Computed values

crystal & space group & system & method & result \\
\hline
MnNi$_3$Ga$_2$(10-10) & P-3m1 & film thickness 14.0 Å & PET-OMat-S (machine-learned potential) & surface energy 1.7 J/m2 \\
Co$_3$NiSi$_8$ & P4/mmm & Al-on-Co substitution (site 1 of 2), on 1 of 12 sublattice sites & DFT-PBEsol & density of states within about 0.4 eV of the Fermi level 0.231 states/eV per atom \\